Simulation summary

With a fit to the RPA's screening (on r²SCAN's bands), we obtain for orthorhombic SSn in Pnma, no. 62 an inverse screening length of 1.21 Å⁻¹.
With r2SCAN, we obtain for monoclinic CaCdO6Si2 in C2/c, no. 15 a net magnetization of 0.0 μB/atom.
Calculations on tetragonal CuPdSn in I4/mmm, no. 139 with PBEsol yield a crystal density of 9.79 g/cm3 and a density of states at the Fermi energy of 0.34 per eV per atom.
With r2SCAN, we obtain for hexagonal As3Mn4Sb in P-6m2, no. 187 a magnetization μ_0M (r2SCAN) of 1.17 T, a μ0H_a (r2SCAN, self-consistent) of -1.4 T, an upper bound on (BH)_max from self-consistent r2SCAN of 0 kJ/m³ and a κ (magnetic hardness, r2SCAN, self-consistent) of 0.00.